Computed values

Formula & Symmetry & System & Functional & Remark & Result \\
\hline
GeBi2Te4 & - & neutral antisite Ge on the Te sublattice (next to 6 Bi) in a sheet, in-plane strain εxx = εyy = +3%, 28 atoms per cell & DFT-PBE & - & calculated gap between filled and empty levels 0.000 eV \\
Ba2SrPbO & P4/mmm & under +3.6% of biaxial strain in the (001) plane & WC & - & calculated gap between filled and empty levels 0.000 eV \\
CsRbO6Cl2 & R3m & neutral Cl monovacancy (site 1 of 2), periodic cell with 30 atoms & HSE06@PBE & - & calculated gap between filled and empty levels 3.298 eV; net spin moment of the cell 1 μB; largest spin moment on one atom 0.263 μB \\
rock-salt CdS & Fm-3m & Au substituting for Cd, 1 in 16 & DFT-PBEsol & doubtful: the moment doesn't fit the electron count, so bands are partly filled on this k-mesh & calculated gap between filled and empty levels 0.000 eV \\
In3Ga4AlSe8 & P3m1 & Hg at the Ga position (site 1 of 4), 25% Hg doping & PBE+D3(BJ) & - & calculated gap between filled and empty levels 0.000 eV \\
Hf2Te3S3 & - & Zr at the Hf position (10-fold site) in a sheet, 25% Zr-doped, at an in-plane biaxial strain of +1% & DFT-PBEsol & - & calculated gap between filled and empty levels 0.000 eV \\
Al2PAs & P-4m2 & neutral As monovacancy, periodic cell with 32 atoms & r2SCANh & - & calculated gap between filled and empty levels 0.619 eV; net spin moment of the cell 1 μB; largest spin moment on one atom 0.046 μB \\
SnSi3 & P-4m2 & In at the Sn position, 25% In doping & DFT-PBE & - & calculated gap between filled and empty levels 0.000 eV \\